compound; symmetry; system; theory; remark; E_seg per H atom (bulk → relaxed cleavage surface, negative values weaken cohesion) [eV]; relative change in relaxed work of separation with respect to the pure crystal [%]; energy per unit cross-sectional area to cleave into two relaxed surfaces [J/m2]
C; Fd-3m; cleavage through a sheet of interstitial H in the (111) plane, 18.24 H per nm² or 1 per primitive cell of the plane, neutral cell, cut between atomic planes 1.54 Å apart; r²SCAN; "not checked against measurements; the guests by themselves already part the crystal"; -3.33; -98.4; 0.160